DFT results

We ran r²SCAN on L12 VIr3 and found that its bulk modulus is 350 GPa.
We ran CHGNet 0.3.0 (machine-learned potential) on rhombohedral SrVO2 (R-3m) (remark: not the ground state) and found that its bulk modulus is 98 GPa.
We ran PET-OMAD-S (machine-learned potential) on cubic HfNH (F-43m) and found that its bulk modulus is 193 GPa.
We ran PBEsol on trigonal CaIn2Ge2 (P-3m1) and found that its bulk modulus is 50 GPa.